| Crystal | Symmetry | Case | Method | Atomic volume [Å³/atom] |
|---|---|---|---|---|
| SnZr2SiO8 | P-42m, #111 | P = 7.5 GPa | PBE | 10.6 |
| WMoS2Se2 | P-3m1, #164 | uniaxially strained by +0.5% along [1-100] | PET-MAD-S 1.6+D3(BJ) (machine-learned potential) | 19.3 |
| CdHgSTe | P2, #3 | - | PET-OMat-S (machine-learned potential) | 28.3 |
| Ba2TiSnO6 | Fm-3m, #225 | - | SevenNet-l3i5+D3(BJ) (machine-learned potential) | 13.6 |